Computed values

rhombohedral Ba₂La₂MgIr₂O₁₂ (R-3) was studied in DFT-HSE06, where its calculated lowest direct bandgap equals 2.17 eV.
HfSi3 (I4/mmm) was studied in DFT-r2SCAN, where its ρ equals 6.25 g/cm^3, its formation energy with respect to competing phases equals 272 meV per atom, its cohesive energy (E_coh) equals 5.25 eV/atom and its density of states at the Fermi energy equals 0.33 per eV per atom.
monoclinic SiAsSe (P2/m) was studied in r²SCAN+rVV10, where its formation enthalpy equals -0.25 eV/atom.
rhombohedral Hf₄N₃ (R3m) was studied in DFT-r2SCAN, where its ρ equals 13.55 g/cm^3, its formation energy with respect to competing phases equals 53 meV per atom, its cohesive energy (E_coh) equals 7.33 eV/atom and its density of states at the Fermi energy equals 0.38 per eV per atom.
monoclinic BaCo₂NbN₃ (P2₁/m) was studied in DFT-r2SCAN, where its net magnetization equals 0.33 μB per atom.
Within r²SCAN+rVV10, Reuss's bound at 300 K, KAsTeO6 (P312) is found to have a B_R (300 K, r2SCAN) of 48.0 GPa.
tetragonal SrCrSnAs₂ (P4/nmm) was studied in DFT-r2SCAN, where its formation enthalpy equals -0.51 eV/atom.
BaLaO2 (P-3m1) was studied in DFT-r2SCAN (remark: the magnetic order is undecided), where its maximum local moment m_max equals 0.10 μB, its saturation magnetisation μ_0M_s equals 0.00 T and its absolute value of the spin polarization at E_F equals 2 %.
FeSO4·5H2O (P-1) was studied in DFT-HSE06, where its calculated lowest direct bandgap equals 4.30 eV.
The (100) facet of orthorhombic Cu₂SiS₃ (Cmc2₁) was studied in DFT-r2SCAN, where its IP equals 5.27 eV.
Within QSGW with the vertex, monoclinic SbICl₆ (C2/m) is found to have an E_g (QSGW with vertex corrections) of 3.18 eV and a smallest direct gap in vertex-corrected quasiparticle self-consistent GW of 3.25 eV.
monoclinic Y₂VO₅ (C2/c) was studied in r²SCAN+DMFT on the frontier bands at 600 K, where its single-axis instantaneous local moment (frontier-band DMFT) equals 1 μB.